Computed values

We ran PBE on EuMgPd₂ intermetallic [Fm3̄m, no. 225] and found that its B0 is 69 GPa.